Calculated properties

reaction Al(C2H5)(EtCp)* → Al(EtCp)* + C2H5* on Al-terminated Ni2Al3(10-11); rev-vdW-DF2 (remark: the barrier may be too low, as DFT didn't follow the whole path; the barrier may be far too high, as the path may not begin at the reactant's lowest pose); Al-C separation at the saddle point for the dissociating bond: 2.64 Å; magnitude of the TS imaginary frequency with the slab atoms held fixed: 22 cm^-1; net Bader charge of the adsorbate at the transition state: -0.86 e; zero-point energy correction to the forward activation energy: 0.00 eV